DFT results

Formula & Case & Theory & Remark & Reaction energy ΔE for taking up the ligand [eV] \\
\hline
α-AlF3(01-12) at its sixfold site & reaction AlCl* + F* + HCl(g) → AlCl2* + HF(g) at a top Al atom (originally bonded to 6 F), 1.92 nm² cell & r2SCAN+rVV10 & not checked against measurements; a state may be metastable & 0.89 \\
(001) surface of SnF$_4$ & reaction SnBr3* + F* + SiBr4(g) → SnBr4* + SiFBr3(g) at a top Sn atom (originally bonded to 6 F), 1.65 nm² cell & RPBE//r2SCAN+rVV10 & not checked against measurements; a state may be metastable & -0.91 \\
β-ZrF$_4$(100) with one additional formula unit of ZrF$_4$ & reaction Zr(NMe2)2* + F* + HNMe2(g) → Zr(NMe2)3* + HF(g) at the added Zr atom (originally bonded to 6 F), 1.54 nm² cell & rev-vdW-DF2//r2SCAN+rVV10 & not checked against measurements; a state may be metastable & 0.44 \\
(10-14) surface of MnCl$_2$ & reaction Mn(SCH3)* + Cl* + CH3SH(g) → Mn(SCH3)2* + HCl(g) at a top Mn atom (originally bonded to 5 Cl), 1.58 nm² cell & ωB97M-V//r2SCAN+rVV10 & not checked against measurements & 0.46 \\
fluorinated anatase TiO2(101), with 10.3 F per nm² & reaction Ti* + F* + SiH4(g) → TiH* + SiH3F(g) at a top Ti atom (originally bonded to 4 O and 2 F), 1.16 nm² cell & r2SCAN+rVV10 & not checked against measurements; a state may be metastable & 0.76 \\
sixfold-coordinated site on ScF$_3$(100) & reaction ScBr2* + F* + SiBr4(g) → ScBr3* + SiFBr3(g) at a top Sc atom (originally bonded to 6 F), 1.62 nm² cell & HSE06-D3(BJ)//r2SCAN+rVV10 & not checked against measurements; a state may be metastable & 0.27 \\
(110) surface of NiF$_2$ & reaction Ni(py)* + pyridine(g) → Ni(py)2* (py = pyridine) at a top Ni atom (originally bonded to 5 F), 1.20 nm² cell & rev-vdW-DF2//r2SCAN+rVV10 & not checked against measurements; a state may be metastable; its electronic state is in doubt & -0.50 \\
fluorine-terminated m-ZrO$_2$(-111) with a F surface density of 18.0 nm⁻² & reaction Zr(C2H5)3* + F* + Zn(C2H5)2(g) → Zr(C2H5)4* + ZnF(C2H5)(g) at a top Zr atom (originally bonded to 6 F; already out on the surface, 6.4 Å from its lattice site), in a rebuilt form of the surface, 1.33 nm² cell & ωB97M-V//r2SCAN+rVV10 & not checked against measurements; includes a rearrangement of the surface; the surface has many rebuilt forms, and lower ones may exist; the surface is metastable, as it has a lower form & 1.94 \\
(110) surface of CuI & reaction Cu(PMe3)* + PMe3(g) → Cu(PMe3)2* at a top Cu atom (originally bonded to 3 I), 1.52 nm² cell & r2SCAN+rVV10 & not checked against measurements; includes a rearrangement of the surface & -1.14 \\
FeF3(01-12) at its fivefold site & reaction FeCl2* + F* + SiCl4(g) → FeCl3* + SiFCl3(g) at a top Fe atom (originally bonded to 5 F), 1.33 nm² cell & ωB97M-V//r2SCAN+rVV10 & not checked against measurements; a state may be metastable & 0.68 \\
Ni(111) with an adatom & reaction NiCl2* + pyridine(g) → NiCl2(py)* (py = pyridine) at the added Ni atom (originally bonded to 3 Ni), 1.30 nm² cell & RPBE//r2SCAN+rVV10 & not checked against measurements; a state may be metastable & 0.27 \\
(110) surface of CuCl & reaction Cu* + Cl* + CF3COOH(g) → Cu(CF3COO)* + HCl(g) at a top Cu atom (originally bonded to 3 Cl), 1.60 nm² cell & r2SCAN+rVV10 & not checked against measurements; the whole slab distorted, so it may not be the real surface & 0.46 \\
α-Al$_2$O$_3$ (0001), clean surface & reaction AlCl3* + CH3CN(g) → AlCl3(CH3CN)* at a top Al atom (originally bonded to 3 O), 1.37 nm² cell & r2SCAN+rVV10 & not checked against measurements; a state may be metastable & 1.42 \\
NiCl2(10-14) & reaction Ni(NH2)* + Cl* + NH3(g) → Ni(NH2)2* + HCl(g) at a top Ni atom (originally bonded to 5 Cl), 1.44 nm² cell & HSE06-D3(BJ)//r2SCAN+rVV10 & not checked against measurements & 0.88 \\
ZrF$_4$ in the amorphous phase & reaction Zr* + NH3(g) → Zr(NH3)* at a top Zr atom (originally bonded to 6 F), 1.39 nm² cell & rev-vdW-DF2//r2SCAN+rVV10 & not checked against measurements; one site of one small amorphous model & -1.33 \\
ZnF$_2$(110) plus one ZnF$_2$ unit & reaction Zn* + F* + Si(CH3)3(OCH3)(g) → Zn(OCH3)* + SiF(CH3)3(g) at the added Zn atom (originally bonded to 5 F), 1.65 nm² cell & rev-vdW-DF2//r2SCAN+rVV10 & not checked against measurements & -0.47 \\
sixfold-coordinated site on GaF$_3$(01-12) & reaction Ga(C2H5)2* + F* + C2H6(g) → Ga(C2H5)3* + HF(g) at a top Ga atom (originally bonded to 6 F), 2.01 nm² cell & HSE06-D3(BJ)//r2SCAN+rVV10 & not checked against measurements; a state may be metastable & 1.14 \\
GaN(0001) at θ(F) = 0.75 ML with respect to top-layer Ga & reaction Ga* + F* + Zn(C2H5)2(g) → Ga(C2H5)* + ZnF(C2H5)(g) at a top Ga atom (originally bonded to 3 N and 3 F), 1.40 nm² cell & RPBE//r2SCAN+rVV10 & not checked against measurements; the polar slab has an unscreened field & -0.07 \\
(001) surface of CuCl$_2$ & reaction Cu* + CNCH3(g) → Cu(CNCH3)* at a top Cu atom (originally bonded to 4 Cl), 1.67 nm² cell & rev-vdW-DF2//r2SCAN+rVV10 & not checked against measurements; a lower magnetic state may exist; a structure isn't fully relaxed; another spin state is close in energy; includes a change of distant moments; its electronic state is in doubt & -1.22 \\
(10-10) surface of LaCl$_3$ & reaction La(CF3COO)2* + Cl* + CF3COOH(g) → La(CF3COO)3* + HCl(g) at a top La atom (originally bonded to 8 Cl), 1.96 nm² cell & HSE06-D3(BJ)//r2SCAN+rVV10 & not checked against measurements & 0.03 \\
α-PdCl$_2$ (110) & reaction PdBr* + Cl* + HBr(g) → PdBr2* + HCl(g) at a top Pd atom (originally bonded to 4 Cl), 1.55 nm² cell & r2SCAN+rVV10 & not checked against measurements & -0.29 \\
(110) surface of CoF$_2$ & reaction Co* + F* + HCl(g) → CoCl* + HF(g) at a top Co atom (originally bonded to 5 F), 1.25 nm² cell & RPBE//r2SCAN+rVV10 & not checked against measurements; its electronic state is in doubt & -0.27 \\